Calculated properties

Sc-Ta-Tc-Ir compound ScTaTcIr in F4̄3m by r²SCAN => bulk resistivity at room temperature 8.4 uOhm cm
Zn₃InGaS₅ (zinc indium gallium sulfide) in R3m, start: r²SCAN by G₀W₀@r²SCAN => min. Eg^dir (G0W0, r2SCAN start) 2.36 eV, Eg,dir − Eg (G0W0 on r2SCAN) 0.84 eV
K2S2 in P-62m by r²SCAN+rVV10 (remark: without LO-TO splitting) => highest Γ-point phonon frequency 483 cm-1
HfOsSi (hafnium osmium silicide) in F4̄3m by r²SCAN => calculated bandgap 0.00 eV
Sn2TeI2 in R-3m by HSE06+D3 => net magnetic moment μ 0.00 Bohr magnetons per atom
BaAuSi (barium gold silicide) in P2₁3 by GGA-PBEsol => ω_log 13.4 meV, λ⟨ω²⟩ 110 meV²
GeLi₈O₆ in P6₃cm by r²SCAN => highest piezoelectric coupling k² for thickness-longitudinal vibration 0.3 %, maximum longitudinal piezoelectric strain coefficient 1.0 pC/N, piezoelectric coefficient e33 along the direction of its maximum 0.17 C/m², largest thin-film transverse piezoelectric coefficient e31,f 0.05 C/m², maximum piezoelectric voltage constant g33 16.2 mV m/N, maximum piezoelectric energy-harvesting FOM (e31,f)²/(ε_0ε_r) 0.0 GPa
Ta₂VN₃ (tantalum vanadium nitride) in P3 by r²SCAN (remark: the magnetic order is undecided) => net magnetic moment μ 0.00 Bohr magnetons per atom
SrHg2Sb in Cmcm by phonons alone in PBEsol, at 300 K => electron mean free path at 300 K 6.2 nm
MgZrOs2 in Fm-3m by r²SCAN+rVV10 => hyperbolic bandwidth 0.00 eV, CIELAB chroma 2, lightness in CIE L*a*b* colour space 69, a* value -2, CIE 1976 colour parameter b* -1, lowest plasma energy ħω_p over all polarisations 5.84 eV
KNa₃H₄ (potassium sodium hydride) in R3̄m by r²SCAN+rVV10 => ΔEf -0.28 eV per atom
KPbF₃ (potassium lead fluoride) in R3c by r²SCAN => highest piezoelectric coupling k² for thickness-longitudinal vibration 17.5 %, maximum longitudinal piezoelectric strain coefficient 55.6 pC/N, piezoelectric coefficient e33 along the direction of its maximum 1.01 C/m², largest thin-film transverse piezoelectric coefficient e31,f 1.13 C/m², maximum piezoelectric voltage constant g33 295.4 mV m/N, maximum piezoelectric energy-harvesting FOM (e31,f)²/(ε_0ε_r) 9.9 GPa
Ru2TaGe in C2/m by r²SCAN => mean atomic volume 14.7 Å³ per atom
CaPb₂Po₃ in P3̄m1 by r²SCAN+rVV10 => density 8.34 g/cm³, energy above the convex hull of competing phases 24 meV per atom, cohesion energy 3.37 eV per atom
LiMgPdAl in F-43m by r²SCAN => ΔEf -0.57 eV per atom
Y-Pt compound YPt₂ in Cmcm by r²SCAN => ΔEf -1.23 eV per atom